Simulation summary

HSE06 gives Nb2PtAl3 (R-3m) an elastic constant C33 of 382.2 GPa, an elastic constant C44 of 120.5 GPa, a Poisson's ratio (Hill average) of 0.234, a longitudinal speed of sound in a polycrystal of 6.434 km/s, a transverse speed of sound in a polycrystal of 3.792 km/s and an elastic Debye temperature of 501.2 K. PBEsol gives HfTi3C2N2 (#99) an elastic constant C33 of 608.5 GPa, an elastic constant C44 of 187.3 GPa, a Poisson's ratio (Hill average) of 0.201, a longitudinal speed of sound in a polycrystal of 8.446 km/s, a transverse speed of sound in a polycrystal of 5.167 km/s and an elastic Debye temperature of 782.0 K. PBEsol gives Ba2La4As3N2 (I4/mmm) an elastic constant C33 of 92.07 GPa, an elastic constant C44 of 18.79 GPa, a Poisson's ratio (Hill average) of 0.292, a longitudinal speed of sound in a polycrystal of 3.999 km/s, a transverse speed of sound in a polycrystal of 2.167 km/s and an elastic Debye temperature of 239.1 K. PBEsol predicts that CdAl4As4Se (#160) has an elastic constant C33 of 132.1 GPa, an elastic constant C44 of 28.35 GPa, a Poisson's ratio (Hill average) of 0.289, a longitudinal speed of sound in a polycrystal of 5.173 km/s, a transverse speed of sound in a polycrystal of 2.818 km/s and an elastic Debye temperature of 325.7 K. optB88-vdW gives MgLi2SiS4 (#121) an elastic constant C33 of 51.52 GPa, an elastic constant C44 of 23.31 GPa, a Poisson's ratio (Hill average) of 0.309, a longitudinal speed of sound in a polycrystal of 5.926 km/s, a transverse speed of sound in a polycrystal of 3.117 km/s and an elastic Debye temperature of 380.0 K. HSE06 gives Sr4CaAl9 intermetallic (#166) an elastic constant C33 of 96.54 GPa, an elastic constant C44 of 29.75 GPa and a Poisson's ratio (Hill average) of 0.204. PBEsol predicts that Ba2AuP (R-3m) has an elastic constant C33 of 34.44 GPa, an elastic constant C44 of 22.16 GPa, a Poisson's ratio (Hill average) of 0.286, a longitudinal speed of sound in a polycrystal of 2.870 km/s, a transverse speed of sound in a polycrystal of 1.570 km/s and an elastic Debye temperature of 159.7 K. PBEsol predicts that Cs2K2ZnBi2 (R-3m) has an elastic constant C33 of 27.57 GPa, an elastic constant C44 of 3.42 GPa, a highest zone-centre vibration of the computed cell of 245.3 cm⁻¹, a Poisson's ratio (Hill average) of 0.282, a longitudinal speed of sound in a polycrystal of 2.083 km/s and a transverse speed of sound in a polycrystal of 1.149 km/s. PBEsol gives Hf2ZnIn intermetallic (#123) an elastic constant C33 of 156.6 GPa, an elastic constant C44 of 76.83 GPa, a Poisson's ratio (Hill average) of 0.308, a longitudinal speed of sound in a polycrystal of 3.938 km/s, a transverse speed of sound in a polycrystal of 2.074 km/s and an elastic Debye temperature of 258.8 K. PBEsol predicts that CoAuCuSn3 intermetallic (#164) has an elastic constant C33 of 181.0 GPa, an elastic constant C44 of 62.54 GPa, a Poisson's ratio (Hill average) of 0.327, a longitudinal speed of sound in a polycrystal of 4.080 km/s, a transverse speed of sound in a polycrystal of 2.069 km/s and an elastic Debye temperature of 259.8 K. PBEsol predicts that MoNiAs (molybdenum nickel arsenide) (#189) has an elastic constant C33 of 324.9 GPa, an elastic constant C44 of 99.25 GPa, a Poisson's ratio (Hill average) of 0.331, a longitudinal speed of sound in a polycrystal of 6.020 km/s, a transverse speed of sound in a polycrystal of 3.028 km/s and an elastic Debye temperature of 428.2 K. HSE06 gives PdNi2Ge2Si (#99) an elastic constant C33 of 271.6 GPa, an elastic constant C44 of 48.24 GPa, a Poisson's ratio (Hill average) of 0.352, a longitudinal speed of sound in a polycrystal of 5.117 km/s, a transverse speed of sound in a polycrystal of 2.443 km/s and an elastic Debye temperature of 340.5 K. PBEsol predicts that Pt3B2 (platinum boride) (#167) has an elastic constant C33 of 278.8 GPa, an elastic constant C44 of 138.4 GPa, a Poisson's ratio (Hill average) of 0.348, a longitudinal speed of sound in a polycrystal of 4.818 km/s, a transverse speed of sound in a polycrystal of 2.326 km/s and an elastic Debye temperature of 339.2 K. PBEsol gives Pt2AgCu4 intermetallic (#160) an elastic constant C33 of 302.4 GPa, an elastic constant C44 of 50.01 GPa, a Poisson's ratio (Hill average) of 0.334, a longitudinal speed of sound in a polycrystal of 4.637 km/s, a transverse speed of sound in a polycrystal of 2.314 km/s and an elastic Debye temperature of 326.0 K. PBEsol predicts that Ta6Nb intermetallic (#148) has an elastic constant C33 of 299.1 GPa, an elastic constant C44 of 63.35 GPa, a Poisson's ratio (Hill average) of 0.355, a longitudinal speed of sound in a polycrystal of 4.288 km/s, a transverse speed of sound in a polycrystal of 2.033 km/s and an elastic Debye temperature of 261.5 K. PBEsol predicts that CaY2Cu6 intermetallic (#191) has an elastic constant C33 of 85.17 GPa, an elastic constant C44 of 26.55 GPa, a Poisson's ratio (Hill average) of 0.364, a longitudinal speed of sound in a polycrystal of 4.239 km/s, a transverse speed of sound in a polycrystal of 1.960 km/s and an elastic Debye temperature of 251.2 K. PBEsol predicts that Cu8P (copper phosphide) (#139) has an elastic constant C33 of 205.2 GPa, an elastic constant C44 of 75.28 GPa, a Poisson's ratio (Hill average) of 0.366, a longitudinal speed of sound in a polycrystal of 5.142 km/s, a transverse speed of sound in a polycrystal of 2.364 km/s and an elastic Debye temperature of 352.3 K. PBEsol predicts that Ca3Cu7Zn2 (R-3m) has an elastic constant C33 of 143.8 GPa, an elastic constant C44 of 33.50 GPa, a Poisson's ratio (Hill average) of 0.341, a longitudinal speed of sound in a polycrystal of 4.503 km/s, a transverse speed of sound in a polycrystal of 2.211 km/s and an elastic Debye temperature of 294.0 K. PBEsol gives ZrTi6N7 (zirconium titanium nitride) (#139) an elastic constant C33 of 618.7 GPa, an elastic constant C44 of 160.0 GPa and a Poisson's ratio (Hill average) of 0.226. PBEsol gives La2Pd6B (P-3m1) an elastic constant C33 of 197.8 GPa, an elastic constant C44 of 35.16 GPa, a Poisson's ratio (Hill average) of 0.339, a longitudinal speed of sound in a polycrystal of 4.368 km/s, a transverse speed of sound in a polycrystal of 2.154 km/s and an elastic Debye temperature of 279.2 K. PBEsol gives Zr3Ti3GeSi2 (#189) an elastic constant C33 of 201.0 GPa, an elastic constant C44 of 106.7 GPa, a Poisson's ratio (Hill average) of 0.250, a longitudinal speed of sound in a polycrystal of 6.707 km/s, a transverse speed of sound in a polycrystal of 3.874 km/s and an elastic Debye temperature of 494.8 K. PBEsol predicts that Pd4P (palladium phosphide) (#88) has an elastic constant C33 of 272.3 GPa, an elastic constant C44 of 51.84 GPa, a Poisson's ratio (Hill average) of 0.387, a longitudinal speed of sound in a polycrystal of 4.838 km/s, a transverse speed of sound in a polycrystal of 2.078 km/s and an elastic Debye temperature of 287.0 K. In experiments on Pd4P (amorphous), the Poisson's ratio is 0.416, the longitudinal speed of sound is 4.3 km/s (ultrasonic) and the transverse speed of sound is 1.63 km/s (ultrasonic). PBEsol gives ScAu5 intermetallic (#189) an elastic constant C33 of 219.7 GPa, an elastic constant C44 of 31.01 GPa, a Poisson's ratio (Hill average) of 0.385, a longitudinal speed of sound in a polycrystal of 3.528 km/s, a transverse speed of sound in a polycrystal of 1.527 km/s and an elastic Debye temperature of 198.4 K. PBEsol predicts that Ba6CaMg intermetallic (#139) has an elastic constant C33 of 9.25 GPa, an elastic constant C44 of 11.72 GPa, a Poisson's ratio (Hill average) of 0.257, a longitudinal speed of sound in a polycrystal of 2.168 km/s, a transverse speed of sound in a polycrystal of 1.240 km/s and an elastic Debye temperature of 110.7 K.